First-principles data

Crystal & Symmetry & Case & Functional & Remark & Result & measured \\
\hline
monoclinic Tl2C2O4 (thallium(I) oxalate) & P21/c, no. 14 & - & r²SCAN+rVV10 & - & calculated density 6.76 g/cm^3; energy relative to competing phases 39 meV atom⁻¹; E_coh 5.09 eV per atom & - \\
monoclinic CsZrSnF7 & C2/m, no. 12 & - & the learned potential PET-MAD, at its own relaxed structure and not DFT's & - & volume after relaxation with a machine learning potential 18.13 Å³/atom; formation energy from a machine learning potential at its own optimized geometries -3.401 eV per atom; ΔE_MLIP vs. competing phases (all phases MLIP-relaxed) 9 meV atom⁻¹ & - \\
alpha-gallium oxide & R-3c, no. 167 & (01-12) facet & DFT (r2SCAN) & - & E_surf 1.54 J m-2 & - \\
MoSe2, doped with 10^20 cm⁻³ Nb, grown at 1100 °C with anion share 0.7 and 10^−2.5 bar of hydrogen & - & - & VASP (PBEsol with hybrid band edges) & in holes, at the solubility limit & base-10 logarithm of the doping limit per cm³ 20.77 & - \\
WSi & P4/nmm & - & DFT (PBE) & - & average volume per atom 14.2 Å³/atom & - \\
SmNi4Sn & Cmmm & - & DFT (r2SCAN) & 4f moments left out & total magnetic moment per atom 0.00 μB/atom & - \\
Re2Os2Ir & Cmcm & - & DFT (r2SCAN) & - & formation enthalpy -0.19 eV per atom & - \\
gamma-VH2 & Fm-3m & (111) surface & r²SCAN+rVV10 & - & workfunction 4.53 eV & - \\
Cs2Cd2O3 & C2/m & - & PBEsol, harmonic & - & lowest Γ-point optical phonon frequency (PBEsol, negative if imaginary) 43 1/cm; PBEsol wavenumber of the highest mode at q = 0 with no LO-TO correction 551 1/cm; PBEsol-calculated frequency of the lowest-lying cell-doubling phonon (negative for an unstable mode) -17 1/cm; most negative phonon frequency (PBEsol, 0 if no imaginary modes) -17 1/cm; maximum lattice vibrational frequency at the PBEsol level 581 1/cm & - \\
monoclinic In(OH)3 (indium hydroxide) & Cc, no. 9 & - & DFT (r2SCAN) & - & calculated density 4.51 g/cm^3; E_coh 3.91 eV per atom & In(OH)3 (dzhalindite, Im-3): density 4.34 g/cm³ (X-ray density from cell) \\
WS2, doped with 10^19.7 cm⁻³ Nb, grown at 800 °C with anion share 0.7 & - & - & VASP (PBEsol with hybrid band edges) & - & log₁₀ of the valence-band hole concentration in cm⁻³ 18.52; acceptor binding energy 0.186 eV; log10 of the solid solubility limit in atoms/cm³ 20.36; chemical potential excess over saturation -0.355 eV & - \\
LaIr2 & Fd-3m & - & DFT (PBE) & - & calculated density 15.00 g/cm^3; energy relative to competing phases -115 meV atom⁻¹; E_coh 7.01 eV per atom; electronic density of states at the Fermi level N(EF) 0.37 per eV per atom & - \\
rhombohedral Cs2Ba2Mg3(CO3)6 & R-3, no. 148 & - & DFT (r2SCAN) & - & total magnetic moment per atom 0.00 μB/atom & - \\
scheelite-type zirconium germanate & - & - & hybrid DFT (HSE06) & - & theoretical smallest direct gap 5.93 eV & - \\
trigonal PtTe2 (platinum ditelluride) & P-3m1, no. 164 & - & rev-vdW-DF2 & - & calculated density 9.93 g/cm^3; energy relative to competing phases -74 meV atom⁻¹; electronic density of states at the Fermi level N(EF) 0.46 per eV per atom & density 10.16 g/cm³ (moncheite) \\
F-Si(O)(O)-O-Si(CH2)-CH3 surface dimer strained by +1% & - & - & VASP (PBE, half hole) & - & core-level shift (CLS) of O 1s -0.08 eV; Si 2p CLS (right atom) 1.23 eV & - \\
rhombohedral NaScTe2 & R-3m, no. 166 & - & r²SCAN+rVV10 & - & average volume per atom 28.4 Å³/atom & - \\
tetragonal BaOs2Si2 & I4/mmm, no. 139 & - & DFT (r2SCAN) & - & calculated density 9.30 g/cm^3; E_coh 5.99 eV per atom; electronic density of states at the Fermi level N(EF) 0.39 per eV per atom & - \\
NbN on nitride planes Al·Al·Ga·Al·Al·Ga on GaN at +0% strain, In in channel plane 2 & - & - & our DFT code (LDA) & planes in order from the GaN & ns 5.43 10¹²/cm²; averaged barrier height φ_avg 1.47 eV; smallest out-of-plane buckling of a nitride atomic layer 0.55 Å; 2DEG depth 3.51 Å; subband splitting energy 0.812 eV & - \\
GaAs grown in a hydrogen ambient (10^−1 bar, 950 °C, anion share 0.6) with Zn at a doping level of 10^18.3 cm⁻³ and given a post-growth anneal at 475 °C & - & - & VASP (PBEsol with hybrid band edges) & - & log₁₀ of the valence-band hole concentration in cm⁻³ 18.30; log10 of the compensating charge concentration in cm⁻³ 15.81; chemical potential excess over saturation -0.979 eV & - \\
trigonal NaZr2Cd2C & P-3m1, no. 164 & - & DFT (r2SCAN) & - & formation enthalpy -0.42 eV per atom & - \\
cancrinite-type SiO2 containing 2 CF2 bridges & - & - & r²SCAN-D4 & - & energy released on binding H2O 30.9 kJ mol⁻¹; calculated density 1.96 g/cm^3 & - \\
beryllium-doped GaP containing 30 mol% GaAs, with a dopant concentration of 10^18 cm⁻³, after growth in 10^−1 bar of hydrogen at 650 °C and anion share 0.57 followed by annealing at 550 °C & - & - & VASP (PBEsol with hybrid band edges) & - & log₁₀ of the valence-band hole concentration in cm⁻³ 17.92; acceptor binding energy 0.0335 eV; log10 of the solid solubility limit in atoms/cm³ 18.87; chemical potential excess over saturation -0.311 eV & - \\
orthorhombic perovskite KHgF3 & - & - & DFT (r2SCAN) & - & formation enthalpy -2.17 eV per atom & - \\
CuSiBS4 & I-4 & (102) surface & r²SCAN+rVV10 & - & semilocal ionisation potential IP = E_vac − EV 5.77 eV; E_vac − E_CBM (semilocal DFT) 4.26 eV & - \\
monoclinic CaAcTeI3 & P21/m, no. 11 & - & r²SCAN+rVV10 & - & theoretical bandgap 2.18 eV & - \\
cubic BaIrP & P213, no. 198 & - & DFT (PBE) & - & formation enthalpy -0.95 eV per atom & - \\
Na2HfCl6 & P21/c & S on Cl's site & r²SCAN+rVV10, against HSE06's band edges & - & depth of the donor charge transition level from the CBM 3.57 eV; dopant acceptor level above the valence band maximum 2.37 eV; depth of the deepest CTL from the closest band edge 2.37 eV & - \\
NaHgPO4 & Cmcm & - & DFT (r2SCAN) & - & shear modulus G 36 GPa; Young's modulus 93 GPa & - \\
tetragonal BaBr2·2H2O & I4mm, no. 107 & - & DFT (r2SCAN) & - & total magnetic moment per atom 0.00 μB/atom & - \\
triclinic BeNiF6 & P-1, no. 2 & - & DFT (r2SCAN) & - & total magnetic moment per atom 0.00 μB/atom & - \\
InSe: monolayer InSe with 3 O and 1 Se added, structure fdc038 & - & - & our DFT code (PBEsol) & - & energy difference ΔE with respect to the starting configuration -0.23 eV & - \\